Simulation summary

According to DFT-HSE06, LaPdIn2 (#225) (remark: doubtful: it includes the strain energy of another functional's geometry) has an enthalpy of mixing ΔH_mix from the Pm-3m end members PdIn and LaIn of 91.81 meV per atom.